First-principles data

Calculations on a neutral In vacancy (site 1 of 4) in SrMg2In9 (P4/mmm) (24-atom cell) with r2SCAN yield a mean outward displacement of first-shell atoms from the defect site of -0.009 Å and a maximum displacement of a host atom from its unrelaxed position of 0.048 Å. With r2SCAN, we obtain for a neutral La vacancy in La2Au3ZnGa4 (P-4m2) (30-atom cell) a mean outward displacement of first-shell atoms from the defect site of -0.015 Å and a maximum displacement of a host atom from its unrelaxed position of 0.061 Å. With r2SCAN, we obtain for a neutral ruthenium-on-iridium antisite in rhombohedral RuIr3O8 (R-3) (24-atom cell) a mean outward displacement of first-shell atoms from the defect site of -0.006 Å and a maximum displacement of a host atom from its unrelaxed position of 0.010 Å. Calculations on a neutral vacancy on the palladium sublattice in tetragonal Mg2PdZn5 (I4/mmm) (32-atom cell) with r2SCAN yield a mean outward displacement of first-shell atoms from the defect site of 0.000 Å and a maximum displacement of a host atom from its unrelaxed position of 0.099 Å. Calculations on a neutral vacancy on the bismuth sublattice (site 4 of 4) in monoclinic CdGa4Bi4S (Cm) (30-atom cell) with PBEsol yield a mean outward displacement of first-shell atoms from the defect site of -0.245 Å and a maximum displacement of a host atom from its unrelaxed position of 0.817 Å. Calculations on a neutral vacancy on the titanium sublattice (site 1 of 3) in orthorhombic Ti5Ru6Al (Immm) (24-atom cell) with r2SCAN yield a mean outward displacement of first-shell atoms from the defect site of -0.002 Å and a maximum displacement of a host atom from its unrelaxed position of 0.070 Å. With r2SCAN, we obtain for a neutral vacancy on the tellurium sublattice (next to 4 Cd) in monoclinic Cd4HgSeTe4 (Cm) (30-atom cell) a mean outward displacement of first-shell atoms from the defect site of -0.359 Å and a maximum displacement of a host atom from its unrelaxed position of 0.848 Å. With PBEsol, we obtain for a neutral Nb vacancy in NbFeIrAl (F-43m) (32-atom cell) a mean outward displacement of first-shell atoms from the defect site of 0.047 Å and a maximum displacement of a host atom from its unrelaxed position of 0.086 Å. With r2SCAN, we obtain for a neutral zinc-on-magnesium antisite in tetragonal SrMgPt2Zn (I-4m2) (25-atom cell) a mean outward displacement of first-shell atoms from the defect site of -0.023 Å and a maximum displacement of a host atom from its unrelaxed position of 0.061 Å. With r2SCAN, we obtain for a neutral vacancy on the barium sublattice in monoclinic BaSnZnSb2 (Cc) (30-atom cell) a mean outward displacement of first-shell atoms from the defect site of -0.035 Å and a maximum displacement of a host atom from its unrelaxed position of 0.219 Å. Calculations on a neutral scandium-on-phosphorus antisite in tetragonal Sc2Rh5P2 (P4/mmm) (36-atom cell) with r2SCAN yield a mean outward displacement of first-shell atoms from the defect site of 0.144 Å and a maximum displacement of a host atom from its unrelaxed position of 0.837 Å. With r2SCAN, we obtain for a neutral vacancy on the palladium sublattice (8-fold site) in hexagonal Pd5Al3 (P63/mcm) (32-atom cell) a mean outward displacement of first-shell atoms from the defect site of -0.091 Å and a maximum displacement of a host atom from its unrelaxed position of 0.128 Å. Calculations on a neutral vacancy on the arsenic sublattice (site 1 of 5) in rhombohedral In4Ga3P2As5 (R3m) (42-atom cell) with r2SCAN yield a mean outward displacement of first-shell atoms from the defect site of -0.258 Å and a maximum displacement of a host atom from its unrelaxed position of 0.458 Å. With r2SCAN, we obtain for a neutral vacancy on the nitrogen sublattice (site 3 of 5) in monoclinic ordered Hf0.6Zr0.4N (Cm) (30-atom cell) a mean outward displacement of first-shell atoms from the defect site of 0.102 Å and a maximum displacement of a host atom from its unrelaxed position of 0.143 Å. With PBEsol, we obtain for a neutral Cd-on-Te antisite in Cd2HgSTe2 (I-4m2) (30-atom cell) a mean outward displacement of first-shell atoms from the defect site of -0.073 Å and a maximum displacement of a host atom from its unrelaxed position of 0.788 Å. Calculations on a neutral vacancy on the gallium sublattice (next to 2 N and 2 P) in orthorhombic Ga3NP2 (Imm2) (30-atom cell) with r2SCAN yield a mean outward displacement of first-shell atoms from the defect site of -0.086 Å and a maximum displacement of a host atom from its unrelaxed position of 0.972 Å. With r2SCAN, we obtain for a neutral vacancy on the palladium sublattice (site 5 of 5) in tetragonal HfPd14Al (P4/mmm) (32-atom cell) a mean outward displacement of first-shell atoms from the defect site of -0.045 Å and a maximum displacement of a host atom from its unrelaxed position of 0.101 Å. Calculations on a neutral barium-on-lanthanum antisite in rhombohedral BaLaNO (R3m) (28-atom cell) with r2SCAN yield a mean outward displacement of first-shell atoms from the defect site of 0.189 Å and a maximum displacement of a host atom from its unrelaxed position of 0.242 Å. With r2SCAN, we obtain for a neutral vacancy on the titanium sublattice in orthorhombic CaMg2Ti2O7 (Imm2) (24-atom cell) a mean outward displacement of first-shell atoms from the defect site of 0.103 Å and a maximum displacement of a host atom from its unrelaxed position of 0.857 Å. Calculations on a neutral molybdenum-on-tungsten antisite in hexagonal WMo2Ru3 (P-6m2) (54-atom cell) with r2SCAN yield a mean outward displacement of first-shell atoms from the defect site of -0.001 Å and a maximum displacement of a host atom from its unrelaxed position of 0.004 Å. With r2SCAN, we obtain for a neutral bismuth-on-yttrium antisite in cubic Y4Bi3 (I-43d) (28-atom cell) a mean outward displacement of first-shell atoms from the defect site of 0.036 Å and a maximum displacement of a host atom from its unrelaxed position of 0.378 Å. Calculations on a neutral Ce vacancy in CeCo2P2 (I4/mmm) (25-atom cell) with PBEsol yield a mean outward displacement of first-shell atoms from the defect site of -0.006 Å and a maximum displacement of a host atom from its unrelaxed position of 0.025 Å. With r2SCAN, we obtain for a neutral tellurium-on-zinc antisite (site 4 of 5) in trigonal CdZn5S4Te2 (P3m1) (36-atom cell) a mean outward displacement of first-shell atoms from the defect site of 0.350 Å and a maximum displacement of a host atom from its unrelaxed position of 0.485 Å. Calculations on a neutral vacancy on the oxygen sublattice in trigonal PbB2O3F2 (P31m) (24-atom cell) with r2SCAN+rVV10 yield a mean outward displacement of first-shell atoms from the defect site of -0.220 Å and a maximum displacement of a host atom from its unrelaxed position of 0.302 Å. With r2SCAN, we obtain for a neutral vacancy on the nitrogen sublattice (site 2 of 4) in trigonal In3N2P (P3m1) (36-atom cell) a mean outward displacement of first-shell atoms from the defect site of -0.076 Å and a maximum displacement of a host atom from its unrelaxed position of 0.580 Å. Calculations on a neutral vacancy on the copper sublattice (11-fold site) in tetragonal Cu5SnAs (P4/mmm) (28-atom cell) with r2SCAN yield a mean outward displacement of first-shell atoms from the defect site of -0.011 Å and a maximum displacement of a host atom from its unrelaxed position of 0.132 Å. Calculations on a neutral vacancy on the oxygen sublattice (next to 1 Li and 1 Ru) in cubic LiBa4Ru3O12 (Im-3m) (40-atom cell) with PBEsol (remark: not the ground state; doubtful) yield a mean outward displacement of first-shell atoms from the defect site of 0.132 Å and a maximum displacement of a host atom from its unrelaxed position of 0.142 Å. With r2SCAN, we obtain for a neutral nickel-on-copper antisite in cubic CoNiCuSi (F-43m) (32-atom cell) a mean outward displacement of first-shell atoms from the defect site of -0.019 Å and a maximum displacement of a host atom from its unrelaxed position of 0.033 Å. With r2SCAN, we obtain for a neutral Ga vacancy in GaB2P2Sb (P3m1) (24-atom cell) a mean outward displacement of first-shell atoms from the defect site of -0.158 Å and a maximum displacement of a host atom from its unrelaxed position of 0.224 Å. With r2SCAN, we obtain for a neutral Si vacancy (site 1 of 9) in Sn2Si9C (P3m1) (36-atom cell) (remark: doubtful: a label or description may not fit the structure that was computed) a mean outward displacement of first-shell atoms from the defect site of -0.589 Å and a maximum displacement of a host atom from its unrelaxed position of 2.254 Å. With r2SCAN, we obtain for a neutral vacancy on the selenium sublattice (site 2 of 2) in monoclinic Cd5Zn5S8Se2 (Cm) (40-atom cell) a mean outward displacement of first-shell atoms from the defect site of -0.257 Å and a maximum displacement of a host atom from its unrelaxed position of 0.664 Å. Calculations on a neutral scandium-on-antimony antisite (site 1 of 3) in orthorhombic Sc4Sb3Se (Pmm2) (32-atom cell) with r2SCAN yield a mean outward displacement of first-shell atoms from the defect site of 0.075 Å and a maximum displacement of a host atom from its unrelaxed position of 0.230 Å.